compound; space group; system; functional; remark; result
non-crystalline In–Ga–Zn oxide with [In]:[Ga]:[Zn] = 10:1:1; -; O atom (neighbours Ga at 1.93 Å (which has 5 O), In at 2.09 Å (5 O), In at 2.13 Å (4 O), In at 2.50 Å (7 O)), defect-free, quenched sample 3, 1 eV broadening, energy scale calibrated to ZnO's measured peak; LAK with a full core hole on r2SCAN geometries; "not checked against measurements; a learned potential made the glass"; "σ_peak (O K-edge absorption, 1st of 2 peaks) 1.26 Mb; O K-edge absorption cross section at the 2nd of 2 peaks 0.56 Mb"
amorphous InGaZnO4 (cooled at 270 K/ps); -; "Ga atom (neighbours O at 1.80, 1.83 and 1.90 Å; H at 1.64 Å; nearest metal Zn at 3.07 Å; 1.64 Å from the defect) at an O vacancy holding two H (charge +2; as one H on metal and a hydroxyl; the missing O was bonded to 2 Ga and 1 Zn; nearest metals Ga at 1.8 Å, Zn at 1.9 Å, Ga at 2.4 Å, In at 2.8 Å and Zn at 3.6 Å)"; LAK on r2SCAN geometries; "such values missed their lab check; a learned potential made the glass; includes a lasting rearrangement of the glass"; "C_Q(⁷¹Ga) -16.7 MHz; η (EFG) 0.15"
CaPd2P2; I4/mmm, #139; (001) top surface, current along [100], single crystal with fully diffuse surfaces; r2SCAN + a Boltzmann size-effect model; "not checked against measurements; its bulk resistivity comes from a calculation that missed its lab check"; "thin-film resistivity at 295 K and 5 nm thickness 51.7 μΩ·cm; thin-film resistivity at 295 K and 10 nm thickness 42.5 μΩ·cm; thin-film resistivity at 295 K and 20 nm thickness 36.8 μΩ·cm"
α-cristobalite SiO2(101) with 4.9 single silanols per nm²; -; "band of the O-H stretch of hydrogen-bonded OH bonded to Si (the higher in wavenumber of 2 such; one mode per cell) at the reacting site after the step Hf-O-H* + SiCl4 → Hf-O-SiCl3* + HCl (earlier: HfCl4 binds at O-H and loses Cl as HCl, then H2O replaces the grafted group's Cl with OH, releasing HCl (three times)), 1.6 nm² cell"; DFT-PBEsol; the product may have lower forms; average length of the bonds undergoing the stretching vibration 0.999 Å
the aqueous equilibrium [Pd(H2O)4]²⁺ + C6H5N3 ⇌ [Pd(C6H5N3)(H2O)3]²⁺ + H2O; -; ligand, in any protonation state: benzotriazole; PBE0-D3(BJ)/SMD//B3LYP-D4 with 12 explicit outer waters; "the same calculation in ωB97M-V/SMD missed its lab check; the method's mean absolute error on like measurements is 2.2 log units; a structure keeps a stray imaginary mode"; log K for binding at 25 °C 8.1
gaseous SiCp⁺; -; singlet, cation of: (cyclopentadienyl)silicon; ωB97X-D3(BJ); -; central atom–ligand distance d(Si–C) 2.139 Å
gas-phase reaction WBr4 → WBr3 + Br; -; -; a collision-limit estimate on r2SCAN-D4//PBE0-D3(BJ); not checked against measurements; "log10 of the upper limit to the high-pressure-limit rate constant (s⁻¹) at 200 °C -19.3; log10 of the upper limit to the high-pressure-limit rate constant (s⁻¹) at 300 °C -12.9; log10 of the upper limit to the high-pressure-limit rate constant (s⁻¹) at 400 °C -8.4"
non-crystalline In–Ga–Zn oxide with [In]:[Ga]:[Zn] = 1:3:6; -; O atom (neighbours Ga at 1.87 Å (which has 4 O), Zn at 2.07 Å (4 O), Zn at 2.07 Å (4 O), In at 2.24 Å (5 O)), defect-free, quenched sample 3, 1 eV broadening, energy scale calibrated to ZnO's measured peak; r2SCAN with half a core hole; "not checked against measurements; a learned potential made the glass"; "σ_peak (O K-edge absorption, 1st of 3 peaks) 1.38 Mb; O K-edge absorption cross section at the 2nd of 3 peaks 0.87 Mb; O K-edge XAS peak height (absolute cross section, 3rd of 3 peaks) 0.69 Mb"
otherwise H-covered Si(001)-2×1, strained by +3.0% in its plane; -; reaction Cl* + H* → HCl(g) (recombinative desorption) at neighbouring atoms of two dimers in one row (Si-Cl and Si-H), 2.51 nm² cell; rev-vdW-DF2//r2SCAN+rVV10; r2SCAN+rVV10 missed its lab check on barriers; "barrier height 2.73 eV; reverse barrier from the adsorbed products -0.12 eV; energetic span of the reaction path, desorption included (largest rise from any state to a later one) 3.05 eV"
clean Ru(0001) vs. amorphous TiO2 with 4.1 OH/nm²; -; initial uptake of tricarbonyl(1,3-cyclohexadiene)ruthenium with no inhibitor, precursor at 10 Pa; transition-state theory on optB88-vdW//r2SCAN+rVV10 (no better than guessing on published processes); "r2SCAN+rVV10 missed its lab check on sticking probabilities; first steps on ideal surfaces, not a film's selectivity; one patch of a glass that a learned potential made; the limits are for a further step that takes 1 s or no time; this approach missed its lab check on selectivity; uptake on Ru(0001) may be too high"; "lower bound on the base-10 logarithm of the uptake rate on Ru(0001) relative to TiO2 at 150 °C 3.7; lower bound on the base-10 logarithm of the uptake rate on Ru(0001) relative to TiO2 at 250 °C 4.2; lower bound on the base-10 logarithm of the uptake rate on Ru(0001) relative to TiO2 at 350 °C 4.5; log10(uptake rate on Ru(0001) / uptake rate on TiO2) at 150 °C, upper limit 7.0; log10(uptake rate on Ru(0001) / uptake rate on TiO2) at 250 °C, upper limit 9.4; log10(uptake rate on Ru(0001) / uptake rate on TiO2) at 350 °C, upper limit 10.7"
bare tetragonal SrTiO3(001), TiO2-ended; -; etch step CF3I(g) → CF3 (on 1 O and 1 Ti) + I (on 1 Ti) (CF3I breaking its C-I bond), 1.21 nm² cell; r2SCAN+rVV10; not checked against measurements; "binding energy of the reactant on the surface before reaction (negative if bound) -0.59 eV; reaction energy from the separated reactants to the product -2.63 eV"
In2O3 with an amorphous structure; -; In atom (bonded to 5 O at 1.97 to 2.38 Å), defect-free, quenched sample 4; r2SCAN with semicore states; "such values missed their lab check, which had only other elements; a learned potential made the glass"; C_Q (e²qQ/h) of ¹¹⁵In -422 MHz